Calculated properties

RPBE//r2SCAN+rVV10 run on N adsorbed on clean Rh(111), coverage 1.3 nm⁻², 0.75 nm² surface cell (remark: its electronic state is in doubt; r2SCAN+rVV10 missed its lab check on level shifts; r2SCAN+rVV10's magnetism here may be an artefact) finished: work function = 5.09 eV, change in work function from the unmodified surface = 0.11 eV
r2SCAN+rVV10//rev-vdW-DF2 run on elementary step COH* → CO* + H* on the Al/Cu-terminated θ-CuAl2(101) surface (remark: not checked against measurements) finished: reaction energy (each species adsorbed separately) = -0.86 eV
ωB97M-V/SMD//B3LYP-D4 run on the intermediate in the aqueous cleavage of the Si-C bond of Si(CH3)(OH)2-CH3 (a cluster model of a low-k organosilicate) by HF, 3 further explicit waters, etchant at 1 mol/L, dissociative path; at this point: with the bond broken and nothing in its place finished: intrinsic atomic orbital charge on the central Si = 1.78 e, intrinsic atomic orbital charge on the leaving C = -0.69 e
r2SCAN+rVV10 run on Si(110) slab with H atoms on the remaining surface sites, band of the bend of SiH bonded to three Si (2 modes per cell) at the reacting site before the step Cl* + H* → HCl(g) (at two top atoms that face each other across a trough (Ge-Cl and Ge-H)), cell area 1.3 nm² (remark: not checked against measurements) finished: infrared intensity (per cell, field normal to the surface) = 1.4 km/mol
HSE06-D3//r2SCAN+rVV10 run on ZnEt2 adsorbed on fluorinated α-Al2O3(0001), with 5.1 terminal F and 5.1 bridging F per nm², 0.73 intact molecules per nm² (remark: not checked against measurements; at best metastable, as a reacted form is lower in r2SCAN+rVV10; a bond of the surface opens) finished: adsorption energy (negative if bound) = -0.78 eV
r2SCAN+rVV10//rev-vdW-DF2 run on SiCl3CH2CHCH2* → CH2CHCH2* + SiCl3* step on the Ni/Si-terminated NiSi(010) slab (bulk axes ordered b < a < c) (remark: not checked against measurements) finished: reaction energy (each species adsorbed separately) = -0.35 eV
r²SCAN run on amorphous indium gallium zinc oxide with an atomic ratio of In:Ga:Zn = 1:4:1, In atom (bonded to 6 O; 3.61 Å from the defect) at interstitial H (charge -1; as H on metal; nearest metals Ga at 1.7 Å, Zn at 1.9 Å, Zn at 2.6 Å, Ga at 3.1 Å and Ga at 3.3 Å) (remark: such values missed their lab check, which had only other elements; a learned potential made the glass; usually not the lowest form at this charge) finished: quadrupole coupling C_Q of ¹¹⁵In = -224 MHz, field-gradient asymmetry η = 0.57
DD-PBE0 on HSE06 geometries run on monoclinic ZrO2, Cl substitutional on O next to an Al substitutional on Zr (Cl_O–Al_Zr), charge +1, spin 1/2, on the O site with 3 Zr at a mean 2.09 Å, about C1 symmetry, nucleus: O with 3 Zr at 2.06 to 2.17 Å, 2.65 Å from the atom with the most spin (remark: this charge is never the stable one; the sign means little, as η is near 1) finished: quadrupole coupling eQVzz/h of ¹⁷O = -0.74 MHz
transition-state theory on r2SCAN+rVV10 run on amorphous sp²-bonded BN, reaction B-N + H2S → B-SH + H-N of one molecule with one B-N bond, at one 1.51 Å bond picked as typical, with the attacked B bonded to 3 N, and the leaving N to 3 B at angles of 102° and 125° to the bond (remark: not checked against measurements; the glass is a bond-switching model; the highest of 3 saddles; rough, as the saddle's unstable mode wasn't resolved; a higher saddle may lie on the way; no tunnelling or back reaction) finished: log10 of the prefactor in s⁻¹ (including the zero-point term, 900 °C) = 12.1
HISS run on HfO2 (Pca21), In on Hf's site, net spin 0 μB at charge -1 and 1 μB at charge -2 (remark: one charge is never the lowest (negative U); the host itself traps this carrier about as well; this method missed its lab check) finished: transition level above valence band (-1/-2) = 6.90 eV, transition level below conduction band (-1/-2) = 0.07 eV
r2SCAN+rVV10 run on α-cristobalite SiO2(101) surface with a single-silanol density of 4.9 nm⁻², reaction O-Zr(NEtMe)3* + O3 → O-Zr(NEtMe)2(NMeCHMe-OOOH)* (oxidant's insertion; following O-H* + Zr(NEtMe)4 → O-Zr(NEtMe)3* + HNEtMe; the grafted Zr is bonded to one O and one OH of the surface), 1.63 nm² surface cell (remark: not checked against measurements; a higher saddle may lie on the way; a spin crossing wasn't calculated; an electron probably moves on adsorption; its electronic state is in doubt; one determinant describes ozone poorly; the surface has already gained unpaired spins) finished: activation barrier (from the adsorbed state) = 0.61 eV
r2SCAN on HSE06 geometries run on tetragonal SrTiO3 (I4/mcm), Mo on Ti's site, charge 0, spin 1, about C4h symmetry (remark: some of the distortion may be the host's own) finished: net spin on all the Mo atoms = 1.13 electrons, net spin on all the O atoms = 0.26 electrons, net spin on all the Sr atoms = 0.02 electrons, net spin on all the Ti atoms = 0.59 electrons
HISS run on vacant O site with nitrogen introduced, located close to where amorphous Al2O3 meets the (001) face of bixbyite In2O3, 4.7 Å from interface 1, on the bixbyite In2O3 side (remark: one site in one model; the defect moves or rebonds away from this site; includes a wider rearrangement of the stack; the same calculation in HSE06 missed its lab check) finished: transition level above valence band of bixbyite In2O3 (+4/+2) = 2.00 eV
PBEsol ΔSCF on r2SCAN+rVV10 geometries run on adsorbate-free Ti(0001), O atom (in C5H7O; bonded to C, and to 3 Ti of the surface) of reacted acetylacetone (enol) (split into C5H7O (on Ti), O (on Ti) and H (on Ti)), areal coverage of 0.84 per square nanometer (remark: not checked against measurements; other products may be lower) finished: core-level O 1s binding-energy shift (relative to O bonded to C in gaseous Hacac, after adding the adsorbate-free surface's work function) = -1.02 eV
r2SCAN on rescaled PBEsol geometries run on Co (P63/mmc), free-standing 2.98 nm thick (10-10) film, 28 atomic layers, both faces Co-terminated and cut 0.71 Å above the next layer, 300 K, current along [0001] (remark: not checked against measurements; a lower magnetic state may have been missed) finished: ballistic conductance per width = 42.0 G₀/nm, ballistic conductance per cross-sectional area = 1.08 ×10¹⁵ S/m², ratio to the bulk's ballistic conductance per area = 0.794, ratio to the bulk's conductivity (at the same constant relaxation time) = 0.739, share of the ballistic conductance in the majority spin channel = 39 %
r²SCAN run on cubic Cu (Fm-3m, no. 225), Sc solute (remark: this method missed its lab check on differences between solutes) finished: equilibrium activation energy of diffusion by vacancies, from its most stable site = 1.61 eV
HSE06 on r2SCAN geometries run on amorphous indium gallium zinc oxide with an atomic ratio of In:Ga:Zn = 2:3:1, Ga atom (with a share of the trapped electrons; neighbours O at 1.82, 1.88 and 1.94 Å; nearest metal Zn at 2.45 Å; 1.28 Å from the defect) at an O vacancy (charge 0; the missing O was bonded to 1 In, 1 Ga and 2 Zn; nearest metals Ga at 1.3 Å, Zn at 1.8 Å, Zn at 1.9 Å, In at 2.4 Å and In at 3.3 Å) (remark: such values missed their lab check; a learned potential made the glass) finished: quadrupole coupling C_Q of ⁷¹Ga = 21.4 MHz, field-gradient asymmetry η = 0.50
r²SCAN run on zinc-blende InP (F-43m), C on P's site next to a vacancy of P, charge +2, atom: In with 1 C at 2.17 Å, 2 P at 2.55 Å and 1 In at 3.38 Å, 2.2 Å from the defect finished: Bader charge of In (ground state) = 0.83 e, change in the Bader charge of In (from the perfect crystal) = 0.01 e
DFT-LDA run on parallel-stacked bilayer GaSe in the AbbA BccB configuration, layers pressed together at 4 GPa, registry given from bottom to top, anions as capital letters (remark: not checked against measurements) finished: valence band maximum relative to the vacuum above = -5.378 eV, conduction band minimum relative to the vacuum above = -4.051 eV
r²SCAN run on cubic Ni3Si (Pm-3m, no. 221), Au solute, chemical-potential range limited by precipitation of the pure elements or by vacancies forming spontaneously, without other compounds as competing phases (remark: this method missed its lab check; this route is in doubt) finished: equilibrium activation energy of diffusion by Ni vacancies, from its most stable site (Ni-rich) = 2.64 eV, equilibrium activation energy of diffusion by Ni vacancies, from its most stable site (Si-rich) = 1.92 eV
ωB97M-V/SMD//B3LYP-D4 run on Si–N bond cleavage by aqueous HF2⁻ in the silicon nitride cluster model Si(OH)3-NHSiH3, 4 additional explicit water molecules, 1 M etchant, associative mechanism (remark: this method missed its lab check) finished: Gibbs energy of the reactant complex relative to the separated reactants (25 °C) = 20.7 kJ/mol, Gibbs energy of the first transition state relative to the separated reactants (Si-F forms and H transfer, 25 °C) = 45.7 kJ/mol, Gibbs energy of the first intermediate relative to the separated reactants (adduct, 25 °C) = 31.1 kJ/mol, Gibbs energy of the second transition state relative to the separated reactants (H transfer, 25 °C) = 49.7 kJ/mol, Gibbs energy of the second intermediate relative to the separated reactants (adduct, 25 °C) = -1.5 kJ/mol, Gibbs energy of the third transition state relative to the separated reactants (Si-N breaks, 25 °C) = 0.0 kJ/mol
r²SCAN run on 4H-SiC (P63mc), Mg on Si's site next to a vacancy of Si, on the quasi-cubic site of Si and the quasi-cubic site of Si, net spin 1 μB at charge -1 and 2 μB at charge -2, in a metastable form at charge -2 (remark: the same atoms are lower as another defect; may be a broken-symmetry spin state; the spin is unsure; the pair isn't bound at some charges; such values missed their lab check) finished: relaxation energy (charge -1, from the geometry of charge -2) = 0.33 eV, relaxation energy (charge -2, from the geometry of charge -1) = 0.57 eV
DD-r2SCAN run on zinc-blende GaSb (F-43m), O on Sb's site, net spin 1 μB at charge 0 and 0 μB at charge -1, in a metastable form at charge -1 (remark: one charge is never the lowest (negative U); such values missed their lab check) finished: emission width at 0 K (hole capture at charge -1) = 0.13 eV
r²SCAN run on amorphous Ga2O3, Ga atom (bonded to 5 O; 3.78 Å from the defect) at an O vacancy holding one H (charge +1; as H on metal; the missing O was bonded to 3 Ga; nearest metals Ga at 1.9 Å, Ga at 1.9 Å, Ga at 2.2 Å, Ga at 3.2 Å and Ga at 3.4 Å) (remark: such values missed their lab check; a learned potential made the glass) finished: quadrupole coupling C_Q of ⁷¹Ga = -10.8 MHz, field-gradient asymmetry η = 0.85
HSE06 on r2SCAN geometries run on amorphous In-Zn mixed oxide with a molar In-to-Zn ratio of 1:5, Zn atom (with a share of the trapped electrons; neighbours O at 1.97, 2.04 and 2.16 Å; nearest metal In at 2.61 Å; 3.68 Å from the defect) at an O vacancy holding one H (charge -1; as H on metal; the missing O was bonded to 2 In and 2 Zn; nearest metals Zn at 1.8 Å, In at 2.3 Å, In at 2.4 Å, Zn at 2.7 Å and Zn at 3.6 Å) (remark: such values missed their lab check; a learned potential made the glass; it may ionize in a larger cell; metals trap two of the electrons, and in HSE06 such forms are almost never as stable as charge +1; the sign means little, as η is near 1) finished: quadrupole coupling C_Q of ⁶⁷Zn = -12.3 MHz, field-gradient asymmetry η = 0.99
RPBE//rev-vdW-DF2 run on dissociation N2O* → NO* + N* on the Mo(110) surface precovered with 1.1 toluene molecules per nm², surface cell area 1.75 nm² finished: reverse activation barrier from the separately adsorbed products = 2.31 eV, energy of the transition state relative to the gas-phase reactant = -1.51 eV
r2SCAN+rVV10 run on Ta(110) with 0.8 F/nm² on the terrace, etch step *TaF3 + *F → TaF4(g) (the Ta is an adatom, and takes F from the terrace), 1.23 nm² surface cell (remark: not checked against measurements; the open-shell product is less sure) finished: desorption energy of the gaseous product = 3.90 eV
a collision-limit estimate on ωB97M(2)//PBE0-D3(BJ) run on gas-phase reaction WOCl4(PH3) → WOCl4 + PH3 (remark: not checked against measurements) finished: log10 of an upper bound on the high-pressure rate constant in s⁻¹ (200 °C) = 12.0, log10 of an upper bound on the high-pressure rate constant in s⁻¹ (300 °C) = 12.9
r²SCAN run on Si in place of Al at the coincident-lattice interface between the Al-terminated (001) face of θ-CuAl2 and the Ta-terminated (0001) face of WC-type TaN, one impurity atom per 1.08 nm², near-coincidence match of 3:15 surface cells, in-plane rotation 15°, misfit accommodated by straining TaN 0.1% and -3.7% (remark: this method missed its lab check; an idealized interface, with no sites tried inside the TaN; may depend strongly on the coverage; the host has moments that may be an artifact; the conductor would break within itself first; the fracture surfaces are metastable) finished: Rice-Wang change in the work of separation per solute atom (negative if embrittling) (solute on the CuAl2 fracture surface) = -0.12 eV, change in the work of separation per area (solute on the CuAl2 fracture surface) = -0.02 J/m²
binary-encounter-Bethe (BEB) theory on G0W0 levels//ωB97X-D3(BJ) run on gaseous HfCp(NMe2)2, name: (cyclopentadienyl)bis(dimethylamido)hafnium (remark: not checked against measurements) finished: electron-impact ionization rate coefficient (Maxwellian electrons, kT = 2 eV) = 3.2e-15 m³/s, electron-impact ionization rate coefficient (Maxwellian electrons, kT = 3 eV) = 1.5e-14 m³/s, electron-impact ionization rate coefficient (Maxwellian electrons, kT = 5 eV) = 6.8e-14 m³/s, electron-impact ionization rate coefficient (Maxwellian electrons, kT = 10 eV) = 2.9e-13 m³/s
r2SCAN + defect scattering theory run on orthorhombic ZrSi2 (Cmcm, no. 63), vacant Zr site next to interstitial N (Va_Zr–N_i) (remark: not checked against measurements) finished: residual resistivity in the dilute limit (averaged over directions) = 80.2 μΩ cm per at.%, residual resistivity in the dilute limit (along a) = 57.1 μΩ cm per at.%, residual resistivity in the dilute limit (along b) = 126 μΩ cm per at.%, residual resistivity in the dilute limit (along c) = 57.8 μΩ cm per at.%
ωB97M-V//ωB97X-D3(BJ) run on gas-phase dissociative ionization e⁻ + MgCp(SiH3) → MgCp + SiH3⁺ + 2 e⁻ (remark: not checked against measurements) finished: thermochemical threshold energy at 0 K = 10.71 eV